First-principles data

| Formula | System | Theory | Remark | Result |
|---|---|---|---|---|
| clean monoclinic ZrO2(-111) surface | surface Zr atom (bonded to 6 O, and to O of the adsorbate; 1.4 Å below the adsorbate-free surface's top heavy atom) beside intact adsorbed MoO2Cl2, surface concentration Γ = 0.75 nm⁻² | r2SCAN ΔSCF on r2SCAN+rVV10 geometries | its lab check passed, but had no case like this; its calibration, in a metal, may not carry over; at best metastable, as a reacted form is lower; less sure for a transition metal in a compound | core-level Zr 3d5/2 binding energy (from the vacuum level of the adsorbate-free surface, calibrated to one measured line) 186.66 eV |
| α-quartz SiO2(0001) with a geminal silanol density of 9.7 nm⁻² | Zr atom (bonded to 4 Cl, and to 2 O of the surface) of intact adsorbed ZrCl4, surface concentration Γ = 0.70 nm⁻² | HSE06 ΔSCF on r2SCAN+rVV10 geometries | its lab check passed, but had no case like this; its calibration, in a metal, may not carry over; less sure for a transition metal in a compound | core-level Zr 3d5/2 binding energy (from the vacuum level of the adsorbate-free surface, calibrated to one measured line) 188.10 eV |
| Ru(0001) with a quarter monolayer of atomic oxygen adsorbed at hcp hollows in a (2×2) arrangement | Zr atom (bonded to 3 N and 5 C, and to O of the surface) of intact adsorbed ZrCp(NMe2)3, surface concentration Γ = 0.99 nm⁻² | RPBE ΔSCF on r2SCAN+rVV10 geometries | its lab check passed, but had no case like this; its calibration, in a metal, may not carry over; less sure for a transition metal in a compound | core-level Zr 3d5/2 binding energy (from the Fermi level, calibrated to one measured line) 180.47 eV |
| amorphous InGaZnO4 with 6.9 OH per nm² | Zr atom (in C8H25N4Zr; bonded to 4 N, and to 2 O of the surface) of reacted Zr(NMe2)4 (turned into C8H25N4Zr (with H from the slab, on Ga and O)), coverage 0.86 per nm² | r2SCAN ΔSCF on r2SCAN+rVV10 geometries | its lab check passed, but had no case like this; one small patch, and a learned potential made the glass; the surface is metastable, as it has a lower form; its calibration, in a metal, may not carry over; other products may be lower; less sure for a transition metal in a compound | core-level Zr 3d5/2 binding energy (from the vacuum level of the adsorbate-free surface, calibrated to one measured line) 185.57 eV |
| Ir(111)-(2×2)-O (θ = 1/4, fcc sites) | Zr atom (bonded to 4 Cl, and to O and Ir of the surface) of intact adsorbed ZrCl4, surface concentration Γ = 0.98 nm⁻² | PBEsol ΔSCF on r2SCAN+rVV10 geometries | its lab check passed, but had no case like this; its calibration, in a metal, may not carry over; less sure for a transition metal in a compound | core-level Zr 3d5/2 binding energy (from the Fermi level, calibrated to one measured line) 180.74 eV |
| amorphous Al2O3 surface with F at an areal density of 7.2 atoms/nm² | Zr atom (bonded to 4 Cl, and to F and O of the surface) of intact adsorbed ZrCl4, surface concentration Γ = 0.90 nm⁻² | HSE06 ΔSCF on r2SCAN+rVV10 geometries | its lab check passed, but had no case like this; one small patch, and a learned potential made the glass; the surface is metastable, as it has a lower form; its calibration, in a metal, may not carry over; a bond of the surface opens; less sure for a transition metal in a compound | core-level Zr 3d5/2 binding energy (from the vacuum level of the adsorbate-free surface, calibrated to one measured line) 188.87 eV |